DFT results

With r2SCAN+rVV10, we obtain for B-doped layered hexagonal GaN (12.5% of cation sites, layers held flat) (stress-free, Ga42B6N48 SQS supercell, one configuration) an average AIM (Bader) charge of Ga of 1.69 e, an average AIM (Bader) charge of B of 2.26 e and an average AIM (Bader) charge of N of -1.76 e.
With DFT-PBEsol, we obtain for substitutional Mo on the W site at the 1/2⟨111⟩ screw dislocation in W (tungsten) in No. 229 (b = 1/2⟨111⟩, line direction ⟨111⟩, defect spacing of 8.2 Å along the line) (remark: the same calculation in r2SCAN missed its lab check) a defect–dislocation interaction energy, with attraction counted as positive of 0.05 eV.